DFT results

| crystal | space group | case | theory | remark | result |
|---|---|---|---|---|---|
| Ca3AsClBr2 | P4/mmm, #123 | Sb replacing As, substituted fraction x = 1/4 | DFT-HSE06 | - | calculated widest gap near the Fermi level 2.524 eV; calculated gap between filled and empty levels 2.524 eV |
| MgHgS2 | R-3m | - | DFT-HSE06 | - | calculated widest gap near the Fermi level 2.508 eV; calculated gap between filled and empty levels 2.508 eV |
| Al5NAs4 | Cm, #8 | neutral vacancy on the Al sublattice (site 1 of 5), 30 atoms per supercell | r2SCAN+D3(BJ)-ATM | doubtful | calculated widest gap near the Fermi level 0.546 eV |
| Al4As3Sb | Cm | S substituting for As (site 4 of 4), 4.17% S | DFT-HSE06 | - | calculated widest gap near the Fermi level 1.623 eV; calculated gap between filled and empty levels 0.000 eV |
| SnGa2In2O8 | C2/m, #12 | - | r2SCAN+D3(BJ) | - | calculated widest gap near the Fermi level 2.278 eV; calculated gap between filled and empty levels 2.278 eV |
| BaLi2SiSSe3 | Cm, #8 | Cl replacing S, substituted fraction x = 1/8 | DFT-PBEsol | doubtful | calculated widest gap near the Fermi level 1.290 eV |
| Ga7P3As3Sb | Cm | - | DFT-HSE06 | - | calculated widest gap near the Fermi level 0.590 eV; calculated gap between filled and empty levels 0.590 eV |
| BaAs2O6 | C2/c | I substituting for As (6-fold site), 1 in 8 | HSEsol | - | calculated widest gap near the Fermi level 3.996 eV; calculated gap between filled and empty levels 3.996 eV |
| Ba3SnS4 | Pmm2 | neutral S-on-Sn antisite, 32-atom cell | SCAN0 | - | calculated widest gap near the Fermi level 3.167 eV; calculated gap between filled and empty levels 3.167 eV |
| chalcopyrite magnesium germanium arsenide | - | Nb replacing Mg, substituted fraction x = 1/10 | BLYP | - | calculated widest gap near the Fermi level 0.558 eV; calculated gap between filled and empty levels 0.027 eV |
| SrCa2TeO6 | R-3 | neutral Sr vacancy, 40-atom cell | DFT-HSE06 | - | calculated widest gap near the Fermi level 4.189 eV; calculated gap between filled and empty levels 0.745 eV; net spin moment of the cell 2 μB; largest spin moment on one atom 0.328 μB |
| CaSc2O4 (calcium scandate) | I4_1/amd, #141 | H replacing O, substituted fraction x = 1/16 | DFT-HSE06 | - | calculated widest gap near the Fermi level 5.512 eV; calculated gap between filled and empty levels 0.000 eV |